## Cs10CrAs14O4I2 [P1]
r2SCAN+rVV10 results
density: 4.10 g/cm^3
formation energy with respect to competing phases: 48 meV/atom
cohesive energy: 3.23 eV per atom